Calculated properties

Task: estimate the DFT (r2SCAN) result for Fe3Rh4Zn [Pmmm].
Answer: magnetic moment on the zinc atom -0.04 μB

Q: What does DFT (r2SCAN) give for defect chalcopyrite HgAl2Se4?
A: The CBM effective mass is 0.21 m_0.